[scalar-relativistic CCSD(T)] isolated neutral As–Ir atom pair, lowest electronic state found, head-on collision, by centre-of-mass energy (remark: not checked against measurements; lacks spin-orbit coupling, which matters here): classical turning point at 1 eV = 1.719 Å, classical turning point at 3 eV = 1.668 Å, classical turning point at 10 eV = 1.550 Å, classical turning point at 30 eV = 1.379 Å, classical turning point at 100 eV = 1.145 Å, classical turning point at 300 eV = 0.913 Å
[scalar-relativistic PBE0] isolated neutral Sn–Cs atom pair, lowest electronic state found, head-on collision, by centre-of-mass energy (remark: not checked against measurements): classical turning point at 1 eV = 2.491 Å, classical turning point at 3 eV = 2.266 Å, classical turning point at 10 eV = 1.952 Å, classical turning point at 30 eV = 1.640 Å, classical turning point at 100 eV = 1.294 Å, classical turning point at 300 eV = 1.013 Å
[scalar-relativistic ωB97M-V] isolated neutral K–Bi atom pair, lowest electronic state found, head-on collision, by centre-of-mass energy (remark: not checked against measurements): classical turning point at 300 eV = 0.901 Å, classical turning point at 1000 eV = 0.645 Å, classical turning point at 3000 eV = 0.4507 Å
[scalar-relativistic Hartree-Fock] isolated neutral Ca–Mn atom pair, lowest electronic state found, head-on collision, by centre-of-mass energy (remark: not checked against measurements): classical turning point at 1000 eV = 0.4948 Å, classical turning point at 3000 eV = 0.3306 Å
[scalar-relativistic MP2] an isolated pair of neutral O and Re atoms, lowest electronic state found, head-on collision, by centre-of-mass energy (remark: not checked against measurements; lacks spin-orbit coupling, which matters here): classical turning point at 1 eV = 1.303 Å, classical turning point at 3 eV = 1.270 Å, classical turning point at 10 eV = 1.188 Å, classical turning point at 30 eV = 1.056 Å, classical turning point at 100 eV = 0.862 Å
[scalar-relativistic PBE0] isolated neutral Ga–W atom pair, lowest electronic state found, head-on collision, by centre-of-mass energy (remark: not checked against measurements; lacks spin-orbit coupling, which matters here): classical turning point at 1 eV = 1.970 Å, classical turning point at 3 eV = 1.852 Å, classical turning point at 10 eV = 1.632 Å, classical turning point at 30 eV = 1.388 Å, classical turning point at 100 eV = 1.117 Å
[scalar-relativistic MP2] isolated neutral Pd–Bi atom pair, lowest electronic state found, head-on collision, by centre-of-mass energy (remark: not checked against measurements): classical turning point at 300 eV = 1.019 Å
[scalar-relativistic LDA] isolated neutral Be–Rb atom pair, lowest electronic state found, head-on collision, by centre-of-mass energy (remark: not checked against measurements): classical turning point at 1000 eV = 0.3387 Å, classical turning point at 3000 eV = 0.1982 Å